Computed values

[PBEsol] Cu (Fm-3m), randomly placed Ru atoms on Cu sites, 2.9 per 100 lattice sites: shortest Ru–Ru distance = 2.40 Å, shortest Ru–Cu distance = 2.51 Å, shortest Cu–Cu distance = 2.45 Å
[PBEsol] cubic ruthenium aluminide (Pm-3m, #221), random vacancies on the Ru sublattice, 6.1 defects per 100 lattice sites, i.e. 12% of the Ru sublattice: shortest Ru–Ru distance = 2.89 Å, shortest Ru–Al distance = 2.49 Å, shortest Al–Al distance = 2.85 Å
[PBEsol] tetragonal Al3Ru2 (I4/mmm, #139), random substitution of aluminum by ruthenium, 3.0 defects per 100 lattice sites, i.e. 5% of the Al sublattice: shortest Ru–Ru distance = 2.43 Å, shortest Ru–Al distance = 2.48 Å, shortest Al–Al distance = 2.66 Å